Calculated properties

tetragonal ZrOS (P4/nmm) / r²SCAN / shear modulus 93 GPa / Young's modulus 238 GPa
HgAg$_{2}$SiSe$_{4}$ (I$\bar{4}$2m) / HSE06 with spin-orbit coupling / excess of the least direct gap over the band gap by HSE06 with spin-orbit coupling 0.00 eV / narrowing of HSE06's band gap by spin-orbit coupling 0.02 eV